Calculated properties

1. α-Al2O3 (R-3c), Bi on Al's site, charge +1, spin 1/2, about C3 symmetry, nucleus: Bi with 6 O at 2.08 to 2.22 Å, part of the defect and with the most spin: HSE06 (remark: the isotropic part lacks core polarization) ²⁰⁹Bi isotropic hyperfine parameter a 30483 MHz, anisotropic ²⁰⁹Bi hyperfine constant b (A∥ = a + 2b) 39.0 MHz